a-SiO2 with OH coverage of 4.1 nm⁻², adsorbed product of the step O-SiH(NMe2)2* → O-SiH(NMeCH2)* + HNMe2 (earlier: SiH(NMe2)3 binds at O-H and loses NMe2 as HNMe2), adsorbed at a surface density of 0.69 × 10¹⁴ per cm² / r²SCAN on r²SCAN+rVV10 geometries (remark: one small patch, and a learned potential made the glass; the surface is metastable, as it has a lower form; the product may have lower forms) / vacuum-level shift upon adsorption (vs. the adsorbate-free surface): -0.08 eV